Computed values

When ordered Mg0.8Zn0.2O [I4/m] is calculated with BSE on r²SCAN, the linear dichroism of the O K edge is 0.69 Mb and the depth of the O K edge's first peak under the conduction band by the Bethe-Salpeter equation is -0.4 eV.